Simulation summary

Formula & Symmetry & System & Theory & Remark & Result \\
\hline
h-BN & P63/mmc & B on N's site, net spin 1 μB at charge +1 and 0 μB at charge 0 & HISS + one-dimensional multiphonon theory with HSE06 coupling & one vibration describes it poorly; depends on where the coupling is taken; such values missed their lab check badly, and real capture can be far faster & direct multiphonon hole capture cross-section at 300 K, charge state 0 7.5e-15 cm² \\
GaN (gallium mononitride) & - & Li–Zn defect pair (Li_Ga–Zn_Ga), spin-polarized, total moment 2 μB at charge state +1 and 1 μB at charge state 0 & r2SCAN + one-dimensional multiphonon theory with HSE06 coupling & the spin is unsure; from an extrapolated curve; such values missed their lab check badly, and real capture can be far faster & direct multiphonon hole capture cross-section at 300 K, charge state 0 2.1e-18 cm² \\
beta-trisilicon tetranitride & #176 & B–Si defect pair (B_Si–Si_N), nitrogen site having 3 silicon neighbours, mean distance 1.73 Å, excess of spin-up over spin-down worth 1 μB at charge -1 and 0 μB at charge -2, charge -2 relaxed to a metastable form & HISS + one-dimensional multiphonon theory with HSE06 coupling & one charge is never the lowest (negative U); the same atoms are lower as another defect; such values missed their lab check badly, and real capture can be far faster & direct multiphonon electron capture cross-section at 300 K, charge state -1 5.7e-20 cm² \\
AlN (aluminium nitride) & - & Ca–vacancy defect pair (Ca_Al–Vac_Al), spin-polarized, total moment 0 μB at charge state 0 and 1 μB at charge state -1 & DD-r2SCAN + one-dimensional multiphonon theory with HSE06 coupling & a lower electronic state was found; other routes probably dominate; such values missed their lab check badly, and real capture can be far faster & direct multiphonon hole capture cross-section at 300 K, charge state -1 7.3e-20 cm² \\